## β-Si3N4 (P63/m), Al_Si-Si_N, in its lowest form at each charge
DFT-HSE06 results
remark: the pair may not be bound; not checked against measurements
lowest eigenvalue of the elastic dipole tensor in charge state 0 (positive for lattice expansion): 13.1 eV
median of the three elastic dipole tensor eigenvalues for the defect with charge 0 (positive when the crystal tends to expand): 35.9 eV
largest eigenvalue of the defect force-dipole tensor at charge 0 (positive when the defect expands the lattice): 40.5 eV

## zincblende CdTe, F_Te center, in its lowest form at each charge
DD-r2SCAN results
remark: not checked against measurements
min eig(Pij), elastic dipole tensor, q = -1, EF − E_VBM = 0 (positive for expansion): -11.8 eV
elastic dipole tensor, middle principal component, q = -1, EF at VBM, positive if the defect expands the lattice: -10.0 eV
maximum principal elastic dipole, charge -1, EF − E_VBM = 0 (positive for expansion): -6.7 eV

## monoclinic HfO2 (P21/c), La on Hf's site next to Nb on Hf's site, in its lowest form at each charge
DD-r2SCAN results
remark: the supercell may bias an open shell's anisotropy; not checked against measurements
min eig(Pij), elastic dipole tensor, q = -1, EF − E_VBM = 0 (positive for expansion): 11.3 eV
elastic dipole tensor, middle principal component, q = -1, EF at VBM, positive if the defect expands the lattice: 17.8 eV
maximum principal elastic dipole, charge -1, EF − E_VBM = 0 (positive for expansion): 23.2 eV

## diamond cubic Si (Fd-3m), Au on Si's site next to Sn on Si's site, in its lowest form at each charge
DFT-HSE06 results
remark: the spin is unsure
min eig(Pij), elastic dipole tensor, q = +1, EF − E_VBM = 0 (positive for expansion): 2.4 eV
elastic dipole tensor, middle principal component, q = +1, EF at VBM, positive if the defect expands the lattice: 3.7 eV
maximum principal elastic dipole, charge +1, EF − E_VBM = 0 (positive for expansion): 19.0 eV